zinc-blende BP (#216), Cd substitutional on B (CdB), under the most favourable growth conditions for the dopant, Δμ_Cd = -0.07 eV and Δμ_B = -0.7 eV relative to the elemental phases / r2SCAN with HSE06 band edges (remark: not converged with the cell's size; not checked against measurements) / charge-state +1 formation energy (E<sub>F</sub> at the VB maximum): 4.51 eV / charge-state 0 formation energy (E<sub>F</sub> at the VB maximum): 4.93 eV / charge-state -1 formation energy (E<sub>F</sub> at the VB maximum): 5.86 eV / formation energy (E<sub>F</sub> = E<sub>g</sub>/2): 4.87 eV
ordered Hf<sub>0.5</sub>Zr<sub>0.5</sub>O<sub>2</sub> (#2), Rh substitutional on Hf (RhHf), chemically ordered alloy, growth conditions giving the lowest formation energy, Δμ(Rh) = -0.32 eV, Δμ(Hf) = -8.85 eV with respect to elemental Rh and Hf / r2SCAN with HSE06 band edges (remark: not checked against measurements) / charge-state +2 formation energy (E<sub>F</sub> at the VB maximum): -0.13 eV / charge-state +1 formation energy (E<sub>F</sub> at the VB maximum): 0.49 eV / charge-state 0 formation energy (E<sub>F</sub> at the VB maximum): 1.72 eV / charge-state -1 formation energy (E<sub>F</sub> at the VB maximum): 3.69 eV / charge-state -2 formation energy (E<sub>F</sub> at the VB maximum): 7.80 eV / charge-state -3 formation energy (E<sub>F</sub> at the VB maximum): 11.79 eV
Ga7AlAs8 (F-43m), C on As's site, an ordered alloy, on the 16e site with 1 Al + 3 Ga neighbours at a mean 2.45 Å, in the growth that favours it most, with chemical potentials relative to the elements of 0 eV for C and -0.86 eV for As / r2SCAN with HSE06 band edges + a hydrogenic model with r2SCAN's band mass (remark: not checked against measurements) / charge-state 0 formation energy (E<sub>F</sub> at the VB maximum): 2.08 eV
rhombohedral YOF, Cr substitutional on Y (CrY), under the most favourable growth conditions for the dopant, Δμ_Cr = 0 eV and Δμ_Y = -3.71 eV relative to the elemental phases / r2SCAN with HSE06 band edges (remark: not checked against measurements) / charge-state +3 formation energy (E<sub>F</sub> at the VB maximum): -3.34 eV / charge-state +2 formation energy (E<sub>F</sub> at the VB maximum): -2.37 eV / charge-state +1 formation energy (E<sub>F</sub> at the VB maximum): -0.89 eV / charge-state 0 formation energy (E<sub>F</sub> at the VB maximum): 2.20 eV / charge-state -1 formation energy (E<sub>F</sub> at the VB maximum): 6.14 eV / charge-state -2 formation energy (E<sub>F</sub> at the VB maximum): 12.00 eV
BiSbTe<sub>3</sub> (#10), Si in an interstitial position (Si<sub>i</sub>), ordered alloy, under the most favorable growth conditions for the defect, Δμ_Si = -0.1 eV relative to the elemental phase / r2SCAN+rVV10 with HSE06 band edges + a hydrogenic model with r2SCAN's band mass (remark: an unsure finite-size correction; a lower state may be missing; not converged with the cell's size; not checked against measurements) / charge-state +1 formation energy (E<sub>F</sub> at the VB maximum): 1.80 eV
rhombohedral AlLaO<sub>3</sub> (#167), In substitutional on Al (InAl), under the most favourable growth conditions for the dopant, Δμ_In = -0.02 eV and Δμ_Al = -4.11 eV relative to the elemental phases / r2SCAN with HSE06 band edges + a polaron self-interaction correction (remark: not checked against measurements) / charge-state +1 formation energy (E<sub>F</sub> at the VB maximum): 0.90 eV
Zn2SnO4 (P4122), Ta on Zn's site, on the 4a site with 6 O neighbours at a mean 2.13 Å, in the growth that favours it most, with chemical potentials relative to the elements of -3.92 eV for Ta and -0.48 eV for Zn / r2SCAN with HSE06 band edges + a polaron self-interaction correction (remark: a lower state may be missing; not checked against measurements) / charge-state +2 formation energy (E<sub>F</sub> at the VB maximum): -3.80 eV
ordered AlSb<sub>0.75</sub>As<sub>0.25</sub> (#215), Rh substitutional on Al (RhAl), chemically ordered alloy, elemental reservoirs (Δμ<sub>i</sub> = 0 for all species) / HSE06 (remark: a hybrid suits this metal reservoir poorly; not checked against measurements) / charge-state -1 formation energy (E<sub>F</sub> at the VB maximum): 2.33 eV / charge-state -2 formation energy (E<sub>F</sub> at the VB maximum): 3.69 eV
B-Nb<sub>2</sub>O<sub>5</sub> (#15), Sr substitutional on Nb (SrNb), under the most favourable growth conditions for the dopant, Δμ_Sr = -6.87 eV and Δμ_Nb = -7.36 eV relative to the elemental phases / r2SCAN with HSE06 band edges (remark: not checked against measurements) / charge-state +3 formation energy (E<sub>F</sub> at the VB maximum): 1.40 eV / charge-state +2 formation energy (E<sub>F</sub> at the VB maximum): 2.61 eV / charge-state +1 formation energy (E<sub>F</sub> at the VB maximum): 3.62 eV / charge-state 0 formation energy (E<sub>F</sub> at the VB maximum): 5.19 eV / charge-state -1 formation energy (E<sub>F</sub> at the VB maximum): 6.88 eV / charge-state -2 formation energy (E<sub>F</sub> at the VB maximum): 9.40 eV
Ga3AlP4 (P-43m), Cu on Al's site, an ordered alloy, in the growth that favours it most, with chemical potentials relative to the elements of -0.08 eV for Cu and -1.28 eV for Al / r2SCAN with HSE06 band edges (remark: not checked against measurements) / charge-state +1 formation energy (E<sub>F</sub> at the VB maximum): 1.52 eV / charge-state 0 formation energy (E<sub>F</sub> at the VB maximum): 1.56 eV / charge-state -2 formation energy (E<sub>F</sub> at the VB maximum): 3.27 eV / formation energy (E<sub>F</sub> = E<sub>g</sub>/2): 0.98 eV
ZrPbO<sub>3</sub> (#55), Cu in an interstitial position (Cu<sub>i</sub>), dopant-favourable growth limit, μ_Cu − μ_Cu(elemental) = 0 eV / r2SCAN with HSE06 band edges (remark: a lower state may be missing; not checked against measurements) / charge-state +3 formation energy (E<sub>F</sub> at the VB maximum): -2.90 eV / charge-state +2 formation energy (E<sub>F</sub> at the VB maximum): -2.03 eV / charge-state +1 formation energy (E<sub>F</sub> at the VB maximum): -0.63 eV / charge-state 0 formation energy (E<sub>F</sub> at the VB maximum): 3.11 eV / charge-state -1 formation energy (E<sub>F</sub> at the VB maximum): 6.20 eV / formation energy (E<sub>F</sub> = E<sub>g</sub>/2): 1.30 eV
HfO<sub>2</sub> (#29), Li substitutional on Hf (LiHf), under the most favourable growth conditions for the dopant, Δμ_Li = -2.8 eV and Δμ_Hf = -9.15 eV relative to the elemental phases / r2SCAN with HSE06 band edges (remark: not checked against measurements) / charge-state +3 formation energy (E<sub>F</sub> at the VB maximum): 2.94 eV / charge-state +2 formation energy (E<sub>F</sub> at the VB maximum): 4.00 eV